Q: What does PBEsol on rescaled r²SCAN geometries give for a free-standing (100) slab, 3.09 nm thick, of cubic osmium monosilicide in Pm-3m, #221 (21 atomic planes, top and bottom surfaces terminated by silicon) (remark: functionals differ widely on its moments)?
A: The largest local magnetic moment on any atom is 0.00 μ_B.

Task: estimate the PBEsol ΔSCF on r²SCAN geometries result for the C(Al)–Cl(O) pair in sapphire (aluminum oxide) (charge 0, atom: C with 2 O at 1.39 to 1.41 Å, 1 Cl at 2.01 Å and 1 Al at 2.17 Å, part of the defect) (remark: such values missed their lab check; less sure, as charge may have moved towards the hole).
Answer: ΔEB(C 1s) relative to C_Al (q = +1) -3.71 eV

Task: estimate the optB88-vdW//rev-vdW-DF2 result for the reaction cyclo[C(CH2CH3)(SiH3)CHCHCHCH]* → (EtCp)* + SiH3* on Ni/Si-terminated NiSi(010) (axes b < a < c) (remark: the same calculation in rev-vdW-DF2 missed its lab check).
Answer: forward activation barrier from the adsorbed reactant 1.31 eV and TS energy vs. gas-phase reactant -1.20 eV

Task: estimate the HSE06-D3//r²SCAN+rVV10 result for atomic N adsorbed on fluorinated wurtzite ZnO(0001), with 5.6 bridging F per nm² (at an adsorbate coverage of 0.92 per square nanometre) (remark: not checked against measurements; the slab has an unscreened polarization field; a bond of the surface opens).
Answer: E_slab+ads − E_slab − E_ads,free -1.77 eV and adsorption energy E_ads, with ½ E(N2) as the adsorbate reference 3.14 eV

Task: estimate the transition-state theory on PBEsol result for a single W adatom on Ru(0001) with Ag in a quarter of its top layer (remark: not checked against measurements; the added element's arrangement is assumed; the prefactor is assumed, and may be tenfold off).
Answer: atomic exchange rate per path, adatom with surface atom, at 25 °C 2.2e-29 s⁻¹, atomic exchange rate per path, adatom with surface atom, at 100 °C 4e-21 s⁻¹, atomic exchange rate per path, adatom with surface atom, at 250 °C 1e-11 s⁻¹ and atomic exchange rate per path, adatom with surface atom, at 400 °C 1.7e-06 s⁻¹

Task: estimate the rev-vdW-DF2 result for the band of the N-H stretch of weakly hydrogen-bonded NH bonded to two Si (2 modes per cell) at the reacting site before the step Ru(dmbd)(CO)3 → Ru(dmbd)(CO)2* + CO (dmbd = 2,3-dimethylbutadiene) on β-Si3N4(0001) with 6.0 NH2 and 6.0 NH per nm² (1.5 nm² cell).
Answer: mean bond distance of the stretching bonds 1.032 angstrom

Task: estimate the BEEF-vdW on rev-vdW-DF2 geometries result for an ordered monolayer of the phosphonic acid C6H6F9O3P (R-PO(OH)2 → RPO3H* + ½ H2, R = 1H,1H,2H,2H-perfluorohexyl) on Ir(111) (clean surface) (3.14 molecules/nm², 2 per cell) (remark: this kind of calculation missed its lab check; such changes were mostly too negative).
Answer: ΔWF upon coating -0.18 eV

Q: What does r²SCAN+rVV10 give for the band of the bend of OH bonded to Si (mixed with the Si-O stretch of OH bonded to Si; motion of the slab's own bonds; 2 modes per cell) at the reacting site before the step O-H* + HfCl4 → O-HfCl3* + HCl on α-cristobalite SiO2(101) surface with 4.9 single silanol groups per nm² (1.6 nm² surface cell) (remark: not checked against measurements)?
A: The per-cell infrared absorption intensity for light polarized normal to the surface is 2.3 km/mol.